Calculated properties

| Formula | Symmetry | Functional | Remark | Bulk modulus [GPa] |
|---|---|---|---|---|
| Pb2CdSe3 | Immm | DFT (PBEsol) | - | 58 |
| LaAuSi | Cmcm | PET-OMAD-S (machine-learned potential) | - | 87 |
| Ag$_6$ZnSn$_2$ | Immm | DFT (PBEsol) | - | 89 |
| Au5Ag6Ga | Immm | MACE-MPA-0 (machine-learned potential) | - | 94 |
| Mn$_3$Fe$_4$ | R3m | MACE-MPA-0 (machine-learned potential) | not the ground state | 140 |
| MgLuScB6 | P-6m2 | HSE06 hybrid DFT | - | 179 |
| In2Ga6AsP3Sb4 | Fmm2 | PET-OMat-S (machine-learned potential) | - | 52 |
| SrAgCrTe3 | P21/m | PET-OMat-S (machine-learned potential) | - | 31 |